Calculated properties

1. gaseous BCl(PH3), name: chloro(phosphine)boron: G0W0@ωB97X-D3(BJ)//ωB97X-D3(BJ) (remark: not checked against measurements; a ground state's spin is unsure) binding energy of occupied level 6 (counted from the highest, with levels of like energy grouped) 20.8 eV, binding energy of occupied level 7 (counted from the highest, with levels of like energy grouped) 26.8 eV
2. baddeleyite-type HfO₂, vanadium replacing Hf, charge 0, spin 1/2, about C1 symmetry, nucleus: O with 1 V at 1.88 Å and 2 Hf at 2.10 to 2.17 Å, 1.88 Å from the atom with the most spin: HSE06 hybrid DFT principal ¹⁷O hyperfine value (smallest in size) -3.54 MHz, principal ¹⁷O hyperfine value (middle in size) 8.77 MHz, principal ¹⁷O hyperfine value (largest in size) 13.2 MHz, core-polarization part of the isotropic ¹⁷O hyperfine coupling -2.02 MHz
3. initially bare GaAs(110), then modified (added Cl: 5.9 per nm²), recoil ejection of GaCl from the surface, kick along the outward normal to the group GaCl as a whole, which has 2 Ga-As and 1 Ga-Cl bonds to the surface and whose Ga lies 1.95 Å below the highest atom, 1.35 nm² cell at 0 K, one trajectory after a recoil of 4.296 eV: r²SCAN molecular dynamics magnetic moment within the GaCl's atomic spheres (at 21.09 fs) 0.00 μB, magnetic moment within the GaCl's atomic spheres (at 42.07 fs) 0.00 μB, magnetic moment within the GaCl's atomic spheres (at 66.58 fs) 0.00 μB, magnetic moment within the GaCl's atomic spheres (at 102.31 fs) 0.16 μB, magnetic moment within the GaCl's atomic spheres (at 151.43 fs) 0.00 μB, magnetic moment within the GaCl's atomic spheres (at 205.01 fs) 0.00 μB
4. the aqueous oxidation of the Si-Si bond of Si(SiH3)(OH)2-SiH3 (a cluster model of silicon) by Br2, 3 further explicit waters, etchant at 1 mol/L, one-step oxidation: B3LYP-D4/C-PCM (remark: this method missed its lab check) Gibbs energy rise at 25 °C (between the two points that set ωB97M-V's barrier) 49.5 kJ/mol
5. amorphous InGaZnO_x (In/Ga/Zn molar ratio 10/1/1), O atom (bonded to 2 In and 1 Zn; 3.67 Å from the defect) at interstitial H (charge -1; as a hydroxyl; nearest metals In at 2.6 Å, In at 2.6 Å, In at 2.8 Å, In at 2.9 Å and Zn at 2.9 Å): HSE06 on r²SCAN geometries (remark: such values missed their lab check; a learned potential made the glass; metals trap two of the electrons, and in HSE06 such forms are almost never as stable as charge +1; includes a lasting rearrangement of the glass) quadrupole coupling C_Q of ¹⁷O 3.37 MHz
6. cubic Sc₂O₃, Va_Sc, 6-coordinate Sc site, mean Sc–O bond length 2.12 Å, spin-only moments 1 μB (charge -2) and 0 μB (charge -3): DD-r²SCAN (remark: one charge is never the lowest (negative U)) transition level above valence band (-2/-3) 2.09 eV, transition level below conduction band (-2/-3) 4.62 eV
7. Al₈Mo₃ [C2/m, No. 12], Cᵢ–Va_Al center, V_Al on Wyckoff 4i with nearest neighbor Al at 2.68 Å, β = 101°: r²SCAN + defect scattering theory (remark: not checked against measurements; only the initial slope, as a whole at.% may add far less; may not be converged with the cell's size; it's magnetic in only some functionals) residual resistivity in the dilute limit (averaged over directions) 2600 μΩ cm per at.%, residual resistivity in the dilute limit (along a) 1680 μΩ cm per at.%, residual resistivity in the dilute limit (along b) 4830 μΩ cm per at.%, residual resistivity in the dilute limit (along c) 1530 μΩ cm per at.%
8. abstraction reaction MoCl₅ + GeH₃ → MoCl₄ + GeH₃Cl in the gas phase: collision theory for hard spheres 5 Å across (remark: not checked against measurements; no saddle was found, and the real rate may be far lower) log10 of an upper bound on the rate constant in cm³ molecule⁻¹ s⁻¹ (100 °C, high-pressure limit) -9.5, log10 of an upper bound on the rate constant in cm³ molecule⁻¹ s⁻¹ (200 °C, high-pressure limit) -9.5, log10 of an upper bound on the rate constant in cm³ molecule⁻¹ s⁻¹ (300 °C, high-pressure limit) -9.4, log10 of an upper bound on the rate constant in cm³ molecule⁻¹ s⁻¹ (400 °C, high-pressure limit) -9.4